Task: estimate the r2SCAN on r2SCAN+rVV10 geometries result for a surface Al atom (bonded to 8 Al, and to Sn of the adsorbate; 0.1 Å above the adsorbate-free surface's top heavy atom; one of 2 alike) beside reacted Sn(NMe2)4 (split into C6H18N3Sn (on Al) and C2H6N (on Al)) on bare (111)-oriented aluminum surface (areal coverage of 0.91 per square nanometer) (remark: other products may be lower).
Answer: Bader charge of Al (ground state) 0.18 e, Bader charge of Al (with the core hole, counting its charge) -1.35 e and range of the initial-state Al 2p3/2 shifts over the like atoms (highest less lowest) 0.10 eV

Q: What does r2SCAN on r2SCAN+rVV10 geometries give for a surface Al atom (bonded to 3 O, and to Cl of the adsorbate; 0.1 Å below the adsorbate-free surface's top heavy atom) beside reacted SiH2Cl2 (split into ClH2Si (on O) and Cl (on Al)) on clean a-Al2O3 slab (areal coverage of 0.90 per square nanometer) (remark: one small patch, and a learned potential made the glass; other products may be lower)?
A: The Bader charge of Al (ground state) is 2.46 e and the Bader charge of Al (with the core hole, counting its charge) is 2.87 e.